Simulation summary

Calculations on interstitial Ar in γ-InSe in R3m with HSE (remark: this charge state isn't settled) yield a minimum Ar–Se interatomic distance in charge state 0 of 2.95 Å.